Calculations on AuPd₃Ti₂ in P4mm with r2SCAN meta-GGA yield a volume-normalized absorption cross section of a small nanosphere in water (400–700 nm) of 8.3 μm²/μm³ and a volume-normalized absorption cross section of a small nanosphere in water (700–1350 nm) of 4.8 μm²/μm³.
Calculations on Br₇SbTl₄ in C2/m with r2SCAN+rVV10 yield a number of 4p electrons per bromine atom in filled states of 5.4 and a normalized first moment of the occupied Br 4p projected density of states about the VBM of -2.14 eV.